{"compound": "Ru", "space_group": "P63/mmc", "system": "adsorbed atomic I on the (0001) surface, unreconstructed, with the B step (close-packed, with a triangular microfacet), on the vicinal (01-19) surface with terraces 10.5 Å wide on average, between A and B steps in turn, one I per 8.1 Å of step", "method": "DFT-PBEsol", "remark": "the same calculation in r2SCAN+rVV10 missed its lab check", "energy gain on moving from the preferred terrace site to the preferred step site (positive if more stable at the step) [eV]": 0.18, "step energy change Δβ per unit length (I moved from terrace to step) [meV/Å]": -22, "log10 of the step-to-terrace site occupancy ratio (most stable site of each, dilute Boltzmann estimate at 25 °C)": 3.0, "log10 of the step-to-terrace site occupancy ratio (most stable site of each, dilute Boltzmann estimate at 200 °C)": 1.9, "log10 of the step-to-terrace site occupancy ratio (most stable site of each, dilute Boltzmann estimate at 400 °C)": 1.3}